Crystal	Space group	Case	Functional	Calculated band-gap energy [eV]
Rb$_3$Tl$_2$InO$_6$	C2/m	on the lattice of Cs3Tl2InO6	LDA	0.80
MgGa$_2$TeSe$_3$	P1	-	RS-DDH	2.67
ordered Sn$_{0.5}$Ge$_{0.25}$Si$_{0.25}$	C2/m	-	LDA	0.00
Hf$_2$CAs	R3m	-	r²SCAN	0.00
Cu$_2$Ga$_4$As$_2$SeS$_3$	C2	-	r²SCAN	0.35
Mg$_6$Ir$_2$Au	P$\bar{3}$m1	-	HSEsol	0.00
MgZn3Se2Te2	P3m1	-2.4% biaxial strain in the (0001) plane	GGA-PBEsol	0.56
Zr$_3$NbPd$_2$	P4/mmm	-	LDA	0.00
Sc$_2$Te	P$\bar{3}$m1	-	r²SCAN	0.00
LiAlS$_2$	I$\bar{4}$2d	-	HISS	5.01
MgCdZn$_2$S$_4$	P$\bar{4}$2m	on the lattice of MgCdZn2Se4	HSE06	2.61
V$_3$Cu	Cmmm	-	mBEEF	0.00
SbRuO3	R3c	on the lattice of SbCrO3	PBEsol+DMFT	0.00
LiCaP	P$\bar{6}$2m	-	CAM-B3LYP	5.10
FeRh$_2$In	P4/mmm	-4.5% uniaxial strain along [100], other dimensions held	HSE06	0.00
TaTi2SiC4	P3m1	-0.8% uniaxial strain along [0001]	HSE06	0.00